{"formula": "substitutional Ni on the W site in freestanding 2H-WSe2 monolayer", "xc": "dielectric-dependent range-separated hybrid r²SCAN", "most stable charge with Fermi level in mid gap [e]": 0.00, "highest stable charge [e]": 1, "lowest stable charge [e]": -2}